DFT results

| Compound | Symmetry | System | Functional | Remark | Result |
|---|---|---|---|---|---|
| Si4O5N2 on Si(001) | - | Si dangling bond (backed by three Si, a model of the Pb1 centre) with added F near the interface, 1.1 Å into the Si from interface 2 | HISS | one site in one model; the site was built around H, so may be tight; a lower structure may be missing; not checked against measurements | binding energy (positive if bound) relative to a free F atom (charge 0 before and after) 5.43 eV; binding energy (positive if bound) relative to a free F atom (Fermi level at the VBM of Si) 5.21 eV; binding energy (positive if bound) relative to a free F atom (Fermi level at mid-gap of Si) 5.43 eV; binding energy (positive if bound) relative to a free F atom (Fermi level at the CBM of Si) 5.43 eV |
| Zn in place of one Ni atom 3.8 Å below the Si-terminated NiSi2(111) surface | - | - | r2SCAN+rVV10 on rescaled rev-vdW-DF2 geometries | the same calculation in rev-vdW-DF2 missed its lab check on pure metals | substitution energy (Zn taken from solid Zn, Ni returned to ferromagnetic solid Ni) 3.38 eV |
| the gas-phase dissociative ionization e⁻ + SiF3(OPh) → SiF3 + OPh⁺ + 2 e⁻ | - | - | ωB97M-V//ωB97X-D3(BJ) | not checked against measurements | thermochemical threshold energy at 0 K 13.16 eV |
| antiparallel bilayer of H-MoTe2 in AbA CbC stacking | - | sites lettered from the bottom, anions in capitals | LDA | not checked against measurements | valence band maximum relative to the vacuum above -5.138 eV; conduction band minimum relative to the vacuum above -4.053 eV |
| TiN | Fm-3m | in tension along [111], other stresses relaxed | r2SCAN | - | transverse strain (perpendicular to the load and to [1-10], at 15% tensile strain) -2.7 % |
| He–Hf pair (neutral atoms, isolated) | - | lowest electronic state found, the interaction energy over the bare nuclei's repulsion | scalar-relativistic r2SCAN | not checked against measurements; lacks spin-orbit coupling, which matters here | screening function (3.25 Å apart) 0.000120 |
| amorphous TiO2 with 4.1 OH per nm² | - | reaction O-H* + Ru(EtCp)2 → O-Ru(EtCp)* + EtCpH (Ru(EtCp)2 = bis(ethylcyclopentadienyl)ruthenium) at a full inhibitor layer of (dimethylamino)trimethylsilane (bound by SiMe3(NMe2) + H* → SiC3H9* + C2H7N; 3.4 per nm²), less one molecule per cell,, 1.46 nm² cell | r2SCAN+rVV10 | not checked against measurements; one patch of a glass that a learned potential made | transition-state energy (relative to the separated reactants) 1.09 eV; activation barrier (from the adsorbed state) 2.05 eV; shift of the transition-state energy by the inhibitor (inhibited less uninhibited surface, each at its best site) 0.68 eV; reaction energy (from the separated reactants to the adsorbed products) 0.04 eV; reaction energy (from the separated reactants to the separated products) 1.33 eV |
| Ag-doped Σ5 (210)[001] symmetric tilt grain boundary in fcc Cu | - | substituting for Cu, 7.0 solute atoms per nm² | LAK + Landauer transport | the same calculation in r2SCAN missed its lab check on pure metals' clean boundaries | specific resistance added to the clean boundary's 0.117 fΩ m²; specific resistance 0.263 fΩ m²; mean electron reflection probability 23.3 %; Landauer conductance per area 0.8854 ×10¹⁵ S/m² |
| hydroxylated α-cristobalite SiO2(101) with 4.9 single silanols per nm² | - | reaction O-SiMe3* + O3 → O-SiMe2(OOOMe)* (oxidant's insertion; following O-H* + SiMe3(NMe2) → O-SiMe3* + HNMe2; the grafted Si is bonded to one O of the surface), 1.63 nm² cell | transition-state theory on RPBE//r2SCAN+rVV10 | not checked against measurements; one determinant describes ozone poorly | log10 of the rate of crossing the barrier in s⁻¹ (from the gas at 1 Torr, per free site, 100 °C) -17.9; log10 of the rate of crossing the barrier in s⁻¹ (from the gas at 1 Torr, per free site, 200 °C) -13.9; log10 of the rate of crossing the barrier in s⁻¹ (from the gas at 1 Torr, per free site, 300 °C) -11.2; log10 of the rate of crossing the barrier in s⁻¹ (from the gas at 1 Torr, per free site, 400 °C) -9.3 |
| Si27C18O45H54 supercell representing low-k OSG (SiCOH) with 2 terminal methyls per 3 Si | - | reaction Si-O + H2S → Si-SH + H-O of one molecule with one Si-O bond, at one 1.62 Å bond picked as typical, with the attacked Si bonded to 4 O, and the leaving O to 2 Si at an angle of 139° to the bond | transition-state theory on r2SCAN+rVV10 | not checked against measurements; the glass is a bond-switching model; may be several orders of magnitude too high; rough, as the saddle's unstable mode wasn't resolved; no tunnelling or back reaction | log10 of the rate constant in s⁻¹ (once the molecule is beside the bond, 25 °C) -25.7; log10 of the rate per bond in s⁻¹ (in equilibrium with the gas at 1 bar, 25 °C) -27.0 |
| H-passivated Si(100)-2×1 with each dimer atom bonded to one H | - | 3-hexyne adsorbed, 1.18 nm² cell, gas at 10 Pa | transition-state theory on optB88-vdW//r2SCAN+rVV10 | not checked against measurements | log10 of the equilibrium fractional coverage by the intact molecule, ignoring reactions (250 °C) -7.9 |
| TiAlN2 | I4_1/amd | migration of the Zn_N–V_N pair, an ordered alloy | optB86b-vdW on r2SCAN geometries | not checked against measurements | solute-vacancy binding energy (positive if they attract) 0.83 eV |
| hydrolysis of the Si–Ge bond in the SiGe cluster model SiHF2-GeH3 by H2O in aqueous solution | - | 3 further explicit waters, in pure water, an alternative to the lowest path found, associative path | ωB97M-V/C-PCM//B3LYP-D4 | this method missed its lab check; ωB97M-V's barriers for Ge and SiGe are far above those from measured etch rates | Gibbs energy barrier at 25 °C (largest rise from the reactants or any minimum reached first) 76.4 kJ/mol |
| In-Ga-Zn oxide (amorphous, 1:3:6 metal atomic ratio) | - | Zn atom (bonded to 4 O; 3.88 Å from the defect) at interstitial H (charge -1; as H on metal; nearest metals Zn at 1.7 Å, In at 1.9 Å, Zn at 2.8 Å, Zn at 2.9 Å and Zn at 3.2 Å) | r2SCAN | such values missed their lab check; a learned potential made the glass; usually not the lowest form at this charge | quadrupole coupling C_Q of ⁶⁷Zn -24.9 MHz; field-gradient asymmetry η 0.81 |
| Re solute atom at the Σ9 (221) symmetric tilt grain boundary about the [1-10] axis in body-centred cubic Mo | - | one solute atom per 0.89 nm² | RPBE | only its sign in r2SCAN was checked against measurements | Rice-Wang change in the work of separation per solute atom (negative if embrittling) (solute left where the cleavage finds it) 0.67 eV |
| dissociation of adsorbed Ru(CH3C(O)CHC(CH2)O) into Ru* and CH3C(O)CHC(CH2)O* on Ru(0001) | - | - | r2SCAN+rVV10//rev-vdW-DF2 | this method puts whole depositions too far uphill | reaction energy (each species adsorbed separately) -0.10 eV |